formula	symmetry	case	theory	remark	result
VSi2	P6222	interstitial He, another low site, He next to 2 V and 2 Si, 1.50 Å from the nearest ideal Si site	RPBE on rescaled r²SCAN geometries	not checked against measurements	energy relative to the most stable r2SCAN site (He with 1 V and 2 Si neighbors) excluding zero-point energy 0.07 eV
trinickel silicide (Ni3Si)	#221	I interstitial, another low site, I takes a site of Si and pushes that atom out, I next to 12 Ni, host Si/Ni displaced off the lattice sites, 0.02 Å from the nearest ideal Si site	DFT-r2SCAN	not checked against measurements; the lowest interstitial has a host atom off its site, which may take a high barrier to reach; the whole cell distorts with the interstitial, so it may depend much on the cell's size; the small cell strains the interstitial, raising its energy	relative site energy vs. the r2SCAN ground-state site (I next to 12 Ni, Ni and Si host atoms moved off lattice sites), ZPE not included 0.08 eV
cobalt (Co)	#225	Br interstitial, FM, another low-lying configuration, Br replaces one Co and ejects it, 9-fold Co coordination of Br, host Co off-lattice, 0.48 Å from the nearest perfect-lattice Co site	r²SCAN on rescaled RPBE geometries	not checked against measurements; the small cell strains the interstitial, raising its energy; this functional tends to overestimate metals' moments	site energy relative to the RPBE minimum, which has Br neighbouring 6 Co and displaced host Co, without zero-point correction 0.36 eV
Ta2N	P-31m	interstitial B, another low site, B takes a site of N and pushes that atom out, B next to 6 Ta and 1 N, host N displaced off the lattice sites, 0.13 Å from the nearest ideal N site	PBEsol on rescaled r²SCAN geometries	not checked against measurements; the lowest interstitial has a host atom off its site, which may take a high barrier to reach	site energy relative to the r2SCAN minimum, B surrounded by 6 Ta with displaced host N, ZPE-uncorrected 0.05 eV
TiSi2	Cmcm	interstitial S, another low site, S next to 3 Si and 2 Ti, 1.36 Å from the nearest ideal Si site	PBEsol on rescaled r²SCAN geometries	not checked against measurements	energy relative to the most stable r2SCAN site (S with 3 Si and 2 Ti neighbors) excluding zero-point energy -0.04 eV
platinum (Pt)	#225	S interstitial, other low-energy S position, CN = 6 (Pt), 1.97 Å to the nearest regular Pt lattice site	r²SCAN+rVV10 on rescaled r²SCAN geometries	not checked against measurements; run without spin, though r2SCAN would give the crystal moments; the small cell strains the interstitial, raising its energy	ZPE-uncorrected site energy measured from the r2SCAN-preferred sulfur site (4-fold coordinated by platinum) 0.10 eV
aluminum (Al)	#225	He interstitial, other low-energy He position, CN = 4 (Al), 1.72 Å to the nearest regular Al lattice site	PBEsol on rescaled r²SCAN geometries	not checked against measurements	ZPE-uncorrected site energy measured from the r2SCAN-preferred helium site (6-fold coordinated by aluminum) 0.17 eV
ruthenium aluminide (RuAl)	#221	I interstitial, another low site, I takes a site of Al and pushes that atom out, I next to 7 Ru and 5 Al, host Al/Ru displaced off the lattice sites, 0.13 Å from the nearest ideal Al site	r²SCAN+rVV10 on rescaled r²SCAN geometries	not checked against measurements; the lowest interstitial has a host atom off its site, which may take a high barrier to reach; the small cell strains the interstitial, raising its energy	relative energy E_rel with respect to the site most favoured by r2SCAN (I with 8 Ru and 5 Al neighbours, host Al pushed off its lattice site, no zero-point correction) 0.05 eV
AlTiN2	#141	C interstitial, another low-energy site, C kicks out an N and takes its site, C next to 3 Al and 3 Ti, host N displaced off lattice sites, 0.04 Å from the nearest ideal N site	PBEsol on rescaled r²SCAN geometries	not checked against measurements	energy relative to r2SCAN's most stable site (C next to 1 N, host N displaced off the lattice sites), without zero-point energy 0.11 eV
AlIr	#221	Br interstitial, a further low-energy site, Br surrounded by 2 Al and 4 Ir, offset 1.57 Å from the closest undisplaced Al position	PBEsol on rescaled r²SCAN geometries	not checked against measurements; the real crystal is probably full of vacancies, unlike this ideal one; the small cell strains the interstitial, raising its energy	energy relative to the most stable r2SCAN site (Br with 2 Al and 4 Ir neighbors) excluding zero-point energy -0.03 eV